First-principles data

| compound | symmetry | method | remark | formation energy referenced to the R-3c phases of Pt3B2 and Pd3B2 [meV atom⁻¹] |
|---|---|---|---|---|
| monoclinic PtPd5B4 | C2 | BLYP | doubtful: it includes the strain energy of another functional's geometry | -20.71 |